Calculated properties

| compound | space group | case | method | result |
|---|---|---|---|---|
| ferrous oxide | I4̄m2, #119 | u: 9.0, double counting: following, bands: pbesol, kelvin: 600, wavelength: 633 | PBEsol+DMFT at 600 K with U = 9 eV and no U on the anions | paramagnetic gap from the DMFT optics calculation 0.3 eV; DMFT reflectance at 633 nm 11 %; α(633 nm) from DMFT 2.6 per μm; optical absorption edge of the insulator at α = 5 μm⁻¹ from dynamical mean-field theory 2.8 eV; solar-weighted absorptance of the 200-nm-thick insulator film from dynamical mean-field theory 34 % |
| Mn₂NSe | I4̄2d, #122 | double counting: fixed, bands: r2scan, kelvin: 600, wavelength: 5000 | r2SCAN+DMFT at 600 K with no U on the anions and a fixed double counting | paramagnetic gap from the DMFT optics calculation 0.0 eV; DMFT reflectance at 5000 nm 73 %; α(5000 nm) from DMFT 16.3 per μm; conductivity spectral weight from 0 to 0.5 eV in DMFT, normalised to its band-theory value 47 %; α_sol (flat surface, DMFT) 52 %; visible light transmittance of a 10 nm metal film (DMFT) 40 % |
| Ti₄N₄F | I4/mmm, #139 | double counting: following, bands: r2scan, kelvin: 600, wavelength: 633 | r2SCAN+DMFT at 600 K with no U on the anions | paramagnetic gap from the DMFT optics calculation 0.0 eV; DMFT reflectance at 633 nm 64 %; α(633 nm) from DMFT 44.7 per μm; conductivity spectral weight from 0 to 0.5 eV in DMFT, normalised to its band-theory value 91 %; solar absorptivity of the planar metal surface from dynamical mean-field theory 41 %; DMFT luminous transmittance of a 10 nm thick film 76 % |
| O3-NaTiO2 | R-3m | double counting: following, bands: r2scan, kelvin: 600, wavelength: 633 | r2SCAN+DMFT at 600 K with no U on the anions | paramagnetic gap from the DMFT optics calculation 0.0 eV; DMFT reflectance at 633 nm 15 %; α(633 nm) from DMFT 5.5 per μm; conductivity spectral weight from 0 to 0.5 eV in DMFT, normalised to its band-theory value 69 %; solar absorptivity of the planar metal surface from dynamical mean-field theory 69 %; DMFT luminous transmittance of a 10 nm thick film 94 % |